DFT results

r²SCAN+rVV10 gives a surface N atom (bonded to H and 2 Si, and to Al of the adsorbate; 1.0 Å below the adsorbate-free surface's top heavy atom) beside intact adsorbed AlEt3 on a-Si3N4 with 4.3 NH2 sites and 4.3 NH sites per nm² of surface (coverage 0.86 × 10¹⁴ cm⁻²) (remark: one small patch, and a learned potential made the glass; the surface is metastable, as it has a lower form) a bonded N–H distance of 1.03 Å, a minimum bond distance r_min(N–Si) of 1.81 Å, a maximum N–Si bond length of 1.82 Å and a length of the N-Al bond to the adsorbed species of 2.01 Å.

r²SCAN+rVV10 gives the reaction HBr(g) → Br(surface) + 1/2 H2(g) on Ru(0001) + 5.3 Br/nm² (adsorbed on the bare surface) (cell area 0.76 nm²) (remark: this method missed its lab check) a mean reaction energy between zero coverage and this coverage of -2.28 eV.